Calculated properties

Within r2SCAN meta-GGA, orthorhombic Ba4Ti3O10 [Fmm2] (remark: signs depend on the cell's orientation) is found to have a lattice-mediated part of the Pockels coefficient r33 of -19.7 pm/V, a lattice-mediated part of the Pockels coefficient r51 of -13.7 pm/V, a lattice-mediated part of the Pockels coefficient r13 of -9.74 pm/V, a lattice-mediated part of the Pockels coefficient r42 of -8.14 pm/V and a lattice-mediated part of the Pockels coefficient r23 of -7.28 pm/V.

Within r²SCAN+rVV10 and r²SCAN, monoclinic Ba4WN4Cl2 [P2_1/m] is found to have a centre of the most intense infrared absorption band of 723 cm-1, an intensity of the strongest IR band of 2021 km/mol, a combined IR intensity of all vibrational modes of 7087 km/mol and a frequency of the highest polar LO mode of 908 cm-1.

rhombohedral BaMo2(PO4)3 [R-3c] was studied in r²SCAN+U (remark: In frozen waves, with the same functional and other k-points, the mode nearest to the one at 718i cm⁻¹ lies at 791i, so that frequency is doubtful; In frozen waves, with the same functional and other k-points, the mode nearest to the one at 571i cm⁻¹ lies at 523i, so that frequency is doubtful), where its bulk modulus B equals 123 GPa.

Within r²SCAN + spin-orbit coupling, electrons in BaMg2Hf2O7 [I4/mmm] is found to have a Seebeck coefficient α for a doping density of 1e+18/cm³ at 600 K of -620 uV/K, a Seebeck coefficient α for a doping density of 1e+19/cm³ at 600 K of -422 uV/K, a Seebeck coefficient α for a doping density of 1e+20/cm³ at 600 K of -230 uV/K and a Seebeck coefficient α for a doping density of 1e+21/cm³ at 600 K of -87 uV/K.